Within BEEF-vdW, RuPt4Ni3Si4 [Pm] (remark: doubtful: it includes the strain energy of another functional's geometry) is found to have a ΔEf of -0.6 eV/atom.
Within DFT (PBEsol), V2Mn3CoSi2 [R3m, no. 160] is found to have a ΔEf of -0.6 eV/atom.
ordered HgS0.25Se0.25Te0.5 [I-4, no. 82] (biaxially strained by +1.6% in the (100) plane) was studied in MACE-MPA-0 (machine-learned potential), where its cell volume per atom equals 33 A^3/atom.
barium metasilicate [Pm-3m, no. 221] (lattice parameters set to SrSiO3 values) was studied in WC, where its calculated smallest direct gap equals 2.919 eV.